First-principles data

## orthorhombic ZnSiAsP (I212121), (1 0 2)-oriented surface
the study of adsorption in HSE06+D4 (starting from r2SCAN's structures) results
adsorption energy of O by HSE06+D4: 0.09 eV
adsorption energy of S by HSE06+D4: -0.52 eV
adsorption energy of O less that of S by HSE06+D4: 0.61 eV